Simulation summary

1. amorphous In-Zn mixed oxide with a molar In-to-Zn ratio of 1:2, In atom (bonded to 5 O; 2.62 Å from the defect) at an O vacancy (charge +2; the missing O was bonded to 3 In and 2 Zn; nearest metals Zn at 2.2 Å, In at 2.4 Å, In at 2.4 Å, Zn at 2.4 Å and In at 2.6 Å): LAK on r²SCAN geometries (remark: such values missed their lab check, which had only other elements; a learned potential made the glass) ¹¹⁵In NQCC (C_Q) 211 MHz
2. LiBi (#123), structure optimized with r2SCAN: r2SCAN vF (Fermi-surface average) 15.5 ×10⁵ m/s
3. Li2CuAs (#194), structure optimized with r2SCAN: LAK vF (Fermi-surface average) 5.31 ×10⁵ m/s
4. the reaction Nb(CH3)3Cl2(g) + 3/2 Si2H6(g) → NbSi2(s) + SiCl2(g) + 3 H2(g) + 3 CH4(g): ωB97M-V with measured sublimation enthalpies and rev-vdW-DF2's formation energy of the solid (remark: this method missed its lab check) reaction enthalpy at 298 K -4.35 eV
5. magnesium-doped tetragonal Hf0.5Zr0.5O2 (space group P42/nmc) with Mg on 6.25% of its cation sites and compensating vacancies on 3.12% of its O sites, unstressed, disorder represented by a single Hf15Zr15Mg2O62 quasirandom cell: HSE06 on r²SCAN+rVV10 geometries (remark: the same calculation in r2SCAN+rVV10 missed its lab check) energy referenced to the polar Pca21 structure 6.8 meV per formula unit
6. two-atom system of uncharged Sb and W in free space, lowest-lying state found, central collision (b = 0), energy in the centre-of-mass frame: scalar-relativistic Hartree-Fock (remark: not checked against measurements) classical turning point at 300 eV 0.998 angstrom, classical turning point at 1000 eV 0.746 angstrom, classical turning point at 3000 eV 0.549 angstrom
7. c-boron nitride, Cr_i center: r2SCAN (remark: a lower state may be missing) Cr site-projected magnetic moment inside the PAW augmentation sphere, defect charge +1 0.74 μ_B
8. Cl-decorated O vacancy near the interface of amorphous Al2O3 on amorphous InGaZnO4, at a depth of 1.5 Å in amorphous InGaZnO4 from interface 1: HSE06 (remark: one site in one model; a nearby site is lower; a lower state of another sort isn't counted; a lower structure may be missing; not checked against measurements) energy change on passivation, atoms exchanged with Cl2 molecules, Fermi level at midgap of amorphous InGaZnO4 (negative if exothermic) -0.88 eV, reaction energy for passivating the defect with HCl and liberating 1/2 H2, Fermi level at the middle of the amorphous InGaZnO4 band gap (exothermic negative) 0.10 eV
9. GeH + O channel of gas-phase Ge(O)H dissociation: r²SCAN-D4//ωB97X-D3(BJ) (remark: not checked against measurements) BDE(0 K) 4.80 eV
10. gas-phase dissociative electron attachment e⁻ + W(CO)5(NCMe) → W(CO)5⁻ + MeCN, NCMe: acetonitrile: ωB97M-V//ωB97X-D3(BJ) (remark: not checked against measurements) Eth (thermochemical, 0 K) -0.62 eV
11. SiCl4 adsorbed on Si-terminated hexagonal MoSi2(10-11): rev-vdW-DF2 ΔZPVE on adsorption 0.02 eV, q_ads (Bader) -0.04 e, adsorption-induced work function change at a coverage of one adsorbate per 1.07 nm² -0.13 eV, largest harmonic frequency of the adsorbed species 595 cm-1
12. second transition state in the aqueous cleavage of the Si-O bond of Si(OCH2CH3)3-OCH2CH3 by acid hydrolysis with H3O⁺, 3 further explicit waters, etchant at 1 mol/L, associative path; at this point: Si-O breaks and H transfer: B3LYP-D4/C-PCM d(Si–O) for the bond to the leaving group 2.257 angstrom, magnitude of the unstable-mode frequency 138 cm-1
13. the gas-phase dissociation 1,3-C4F6⁻ → C2F3⁻ + C2F3, parent molecule: hexafluoro-1,3-butadiene: ωB97M-V//ωB97X-D3(BJ) (remark: not checked against measurements) dissociation energy (T = 0 K) 3.37 eV
14. substitutional iodine impurity on a host site 0.7 Å below the stepped (211) face of rhodium, relaxed I position: off-site: r²SCAN+rVV10 on rescaled rev-vdW-DF2 geometries (remark: the same calculation in rev-vdW-DF2 missed its lab check on pure metals; the slab may have a lower magnetic state; metastable, as the impurity lies lower away from the site) I_Rh defect formation energy with chemical potentials fixed by gas-phase HI minus ½ H2 for I and the elemental solid for Rh -1.32 eV, energy of segregation from the corresponding site 4.5 Å deep to this site (negative if favorable) -3.93 eV
15. gaseous RhMe⁺, doublet, cation of: methylrhodium: ωB97X-D3(BJ) r(Rh-C) 1.983 angstrom
16. the reaction AlHI2* → AlI2* + H* on Al/Co-terminated CoAl(110): harmonic transition-state theory on rev-vdW-DF2 (remark: this method missed its lab check on barriers; a bond is so stretched that an adsorbate may be little more than its pieces; only an estimate, as no saddle converged) log10 kb (s⁻¹ per site, unit coverages) at 300 °C 5.0
17. W (wolfram) (#229), Pd_W center: PBEsol (remark: this method missed its lab check) ΔE^f (hydrostatic, ΔV/V0 = -1.5%) -22 meV, ΔE^f (hydrostatic, ΔV/V0 = +1.5%) 17 meV, ΔEf at -2% biaxial strain in the (110) plane -62 meV, ΔEf at +2% biaxial strain in the (110) plane 0 meV, strain-induced shift in formation energy, uniaxial stress along [100], ε = -1% -18 meV, strain-induced shift in formation energy, uniaxial stress along [100], ε = +1% -6 meV
18. free-standing (001) slab of polar orthorhombic (Pca21) HfO2 with 6 cation layers, polar axis [001], 1×2 slab with 2 OH⁻ added to the positively poled face and 2 H⁺ to the negatively poled face, 2 Hf replaced by Dy and 1 O removed per 52 Å² cell, Dy in the outermost cation layer of the positively poled face: one-shot HSE06 on r²SCAN+rVV10 orbitals and geometries (remark: not checked against measurements; includes a lasting rearrangement of the host; sensitive to the arrangement of H; the k-mesh can miss a band edge; 4f levels left out) ionization energy at the positive polar face 7.37 eV, ionization energy of the negative polar surface 6.20 eV, electron affinity (positive polarization face) 2.49 eV, electron affinity (negative polarization face) 1.33 eV, computed band gap (counting any surface states) 4.88 eV
19. InGaZnO4 in a low-density amorphous state at 4.75 g/cm³, O vacancy holding one H (charge 0; as H on metal; the missing O was bonded to 1 In, 1 Ga and 1 Zn; nearest metals In at 1.7 Å, Zn at 2.2 Å, Zn at 3.2 Å, In at 3.4 Å and Ga at 3.4 Å): HSE06 (remark: not checked against measurements; a learned potential made the glass) energy relative to the average of the two neighboring charge states (positive if this form is never stable) 0.06 eV
20. Zr2Ir (#140), structure optimized with r2SCAN: HSE06 (remark: the lattice has imaginary phonons at 295 K in one or more functionals) vF (Fermi-surface average) 4.05 ×10⁵ m/s
21. Co (cobalt metal) (#194), P randomly substituted for Co, 6.2 defects per 100 lattice sites, initialized ferromagnetically, no phonons, orientationally averaged: LDA + Kubo-Greenwood on PBEsol geometries (remark: not checked against measurements; functionals differ widely on it) single-spin-channel residual resistivity ρ0 (spin parallel to the initial magnetisation) 65 μΩ·cm, spin-resolved residual resistivity for spin opposite to the starting magnetization 130 μΩ·cm
22. gaseous ZnCpEt, name: (cyclopentadienyl)(ethyl)zinc: ωB97M-V//ωB97X-D3(BJ) (remark: the ion is at best metastable) Zn 4s contribution to the orbital occupied by the extra electron in the rearranged anion 41 %, C 2p contribution to the orbital occupied by the extra electron in the rearranged anion 21 %, C 2s contribution to the orbital occupied by the extra electron in the rearranged anion 6 %, excess-electron orbital weight outside the occupied shells of the isolated atoms (rearranged anion) 31 %, RMS orbital radius r_rms of the additional electron in the rearranged negative ion 2.5 angstrom
23. gas-phase reaction Sn(OEt)4 → SnH(OEt)3 + MeCHO: transition-state theory on PBE0-D3(BJ) (remark: not checked against measurements) log10 k∞ (s⁻¹) at 200 °C -7.5, log10 k∞ (s⁻¹) at 300 °C -3.8, log10 k∞ (s⁻¹) at 400 °C -1.2
24. bixbyite diindium trioxide (#206), C_O-V_O associate, charge +1, spin 1/2, about C1 symmetry, nucleus: O with 4 In at 2.15 to 2.30 Å, 2.95 Å from the atom with the most spin: HSE06 (remark: this charge is never the stable one) p-orbital spin population in the atom's PAW sphere 0.041 electrons
25. an O vacancy near the interface of Al2O3 on 4H-SiC(0001), 5.3 Å into the amorphous Al2O3 from interface 2, the C face, (000-1), of 4H-SiC against Al2O3, at a site bonded to 3 Al: HISS (remark: one site in one model; a metastable level in HSE06; a lower structure may be missing; the same calculation in HSE06 missed its lab check) thermodynamic charge-state transition energy (+2/+1) measured from the valence band top of 4H-SiC 3.01 eV
26. two-atom system of uncharged Zr and Pb in free space, lowest electronic state found, classical scattering, repulsive part of the potential, vs. center-of-mass energy: scalar-relativistic MP2 (remark: not checked against measurements; less sure, as one determinant describes the pair poorly) σm at 100 eV 5.75 Å², σm at 300 eV 3.65 Å², σm at 1000 eV 2.08 Å², σm at 3000 eV 1.15 Å²
27. isolated slab with 2 metal-atom layers built from bulk antipolar Pbca Hf0.5Zr0.5O2 in the (211) orientation, indices in the a, b, c = 10.0, 5.2, 5.1 Å setting, Hf/Zr alternating plane by plane, adsorbate-free: r²SCAN+rVV10 (remark: not checked against measurements; it may have no barrier to the lower form; only metastable) surface energy γ (mean of both faces) 1.54 J m-2, E − E(bulk monoclinic P21/c) 1105.0 meV per cation, relative energy (vs. this slab's lowest-energy structure found) 44 meV per cation, abs. face-to-face vacuum-level offset 0.03 eV
28. gaseous TaO(NH2)3⁻, doublet, anion of: triamidooxotantalum: ωB97X-D3(BJ) (remark: the ion is at best metastable) r(Ta-O) 1.768 angstrom, distance from the Ta centre to the nearest ligand N atom 2.050 angstrom, longest Ta–N distance from the central atom to a ligand 2.081 angstrom, min ∠N-Ta-N 83 deg, maximum bond angle θ(N-Ta-N) 116 deg, smallest ∠(N–Ta–O) 109 deg
29. isolated neutral P–P diatomic system, for the lowest-energy unrestricted determinant found: scalar-relativistic r²SCAN number of unpaired electrons (nα − nβ) at r = 0.9 Å 0.00, number of unpaired electrons (nα − nβ) at r = 1 Å 0.00, number of unpaired electrons (nα − nβ) at r = 1.1 Å 0.00, number of unpaired electrons (nα − nβ) at r = 1.2 Å 0.00, number of unpaired electrons (nα − nβ) at r = 1.3 Å 0.00, number of unpaired electrons (nα − nβ) at r = 1.4 Å 0.00
30. the aqueous oxidation of the Ge-Sn bond of GeH3-SnH3 (a cluster model of GeSn) by H2O2, 3 further explicit waters, etchant at 1 mol/L, one-step oxidation: ωB97M-V/C-PCM//B3LYP-D4 (remark: this method missed its lab check) Gibbs free energy of association of the separated reactants into the reactant complex at 25 °C 42.2 kJ mol⁻¹, Gibbs free energy of the transition state (Ge–O and Sn–O formation, Ge–Sn and O–O cleavage) relative to the separated reactants at 25 °C 159.0 kJ mol⁻¹, ΔG(separated reactants → product complex) at 25 °C -297.7 kJ mol⁻¹
31. TiAs (titanium monoarsenide) (#194), structure optimized with r2SCAN: HSE06 vF (Fermi-surface average) 4.07 ×10⁵ m/s
32. the gas-phase dissociative ionization e⁻ + WCl5(OEt) → WCl5 + OEt⁺ (rearranged) + 2 e⁻: PBE0-D3(BJ)//ωB97X-D3(BJ) (remark: not checked against measurements) Eth (thermochemical, 0 K) 9.12 eV